Simulation summary

At the HSE06 + one-dimensional multiphonon theory level, an Au_Si-Se_Si pair in c-Si (spin-polarized, total moment 2 μB at charge state +1 and 1 μB at charge state 0) (remark: the spin is unsure; from an extrapolated curve; such values missed their lab check badly, and real capture can be far faster) shows a σ_p(T = 300 K) for direct multiphonon capture of a hole at a defect of charge 0 of 8.1e-17 cm², a σ_p(T = 150 K) for direct multiphonon capture of a hole at a defect of charge 0 of 2.1e-18 cm², a σ_p(T = 450 K) for direct multiphonon capture of a hole at a defect of charge 0 of 4e-16 cm², a direct multiphonon rate coefficient for hole capture at T = 300 K into the defect with initial charge q = 0 of 1.3e-09 cm³/s and an activation energy of the hole capture cross section near 300 K for charge state 0 of 0.12 eV.
According to r2SCAN with semicore states, an In atom (bonded to 4 O at 2.03 to 2.15 Å) in In-Zn-O in the amorphous phase (In:Zn at. ratio 5:1) (undefected host, quenched structure no. 7) (remark: such values missed their lab check, which had only other elements; a learned potential made the glass) has a ¹¹⁵In NQCC (C_Q) of -260 MHz.